First-principles data

At the DFT-PBEsol level, a neutral Y-on-Sc antisite (site 2 of 3) in YSc3In3N7 (space group Cm) (42-atom cell, from the pure elements) shows an E_f of 0.4 eV.